Calculated properties

rev-vdW-DF2 predicts that the reaction Sc(Me-amd)Cp2* → ScCp2* + Me-amd* on Al/Sc-terminated Al3Sc(111) (Me-amd: N,N'-dimethylacetamidinate) (remark: this method puts whole depositions too far uphill) has a reaction energy (each species adsorbed separately) of -0.49 eV.

r2SCAN+rVV10//rev-vdW-DF2 gives the reaction Al(N(CH3)2)(C2H5)2* → Al(N(CH3)2)(C2H5)* + C2H5* on Al-terminated Al3Ta(110) (remark: this method puts whole depositions too far uphill) a reaction energy (each species adsorbed separately) of 0.19 eV.

rev-vdW-DF2 gives the elementary step CH₃CH(CH₃)NC(CH₂)NC(CH₃)CH₃* → CH₃CH(CH₂)NC(CH₂)NC(CH₃)CH₃* + H* at the Ni/Si-terminated (111) surface of NiSi (remark: not checked against measurements; the surface itself rearranges) a reaction energy (each species adsorbed separately) of -0.78 eV.

r2SCAN+rVV10 gives the reaction B-O + H2 → B-H + H-O of one molecule with one B-O bond in BPSG oxide with atomic ratios B/Si = 3/14 and P/Si = 2/14 (simulation cell Si₂₈B₆P₄O₇₅) (on average for 3 bonds taken as representative) (remark: this method missed its lab check on reaction energies; the glass is a bond-switching model; at some sites the attacked bond doesn't fully break) a reaction energy (from the free gas and the empty glass, negative if favourable) of 0.85 eV.